## Gd1 Nb1 V4 in P-3m1, no. 164
PBE+U results
energy of formation: 0.19 eV per atom

## Ge1 O6 Si1 Sn2 in R3, no. 146
WC results
remark: doubtful: it includes the strain energy of another functional's geometry
energy of formation: -1.88 eV per atom

## Al1 As6 Ga2 In3 in P3m1, no. 156
DFT-PBEsol results
energy of formation: -0.24 eV per atom

## Mo1 Nb1 Ni6 in P-6m2, no. 187
WC results
remark: doubtful: it includes the strain energy of another functional's geometry
energy of formation: -0.20 eV per atom

## O4 Ta1 Ti1 in Cmmm, no. 65
DFT (LDA) results
remark: doubtful: it includes the strain energy of another functional's geometry
energy of formation: -3.25 eV per atom

## Bi1 Ge2 Sb1 Te5 in Cm, no. 8
rev-vdW-DF2 results
energy of formation: -0.10 eV per atom

## Co4 Pd1 Pt2 Rh1 in P2/m, no. 10
DFT-r2SCAN results
remark: doubtful: it includes the strain energy of another functional's geometry
energy of formation: -0.01 eV per atom

## Bi1 In4 Sb3 in P-4m2, no. 115
SevenNet-0+D3(BJ) (machine-learned potential) results
energy of formation: 0.00 eV per atom

## BaSrTi₂O₆ (BST50) in R3m, no. 160
DFT-r2SCAN results
energy of formation: -3.43 eV per atom

## Ag3 As1 P2 Pb3 in P-6, no. 174
DFT-PBE results
remark: doubtful: it includes the strain energy of another functional's geometry
energy of formation: 0.11 eV per atom

## Cd3Zn3C2S2 in Cmm2
DFT-PBE results
energy of formation: 0.32 eV per atom

## Al3 N6 Sc2 Y1 in Cm, no. 8
DFT-r2SCAN results
remark: doubtful: it includes the strain energy of another functional's geometry
energy of formation: -1.63 eV per atom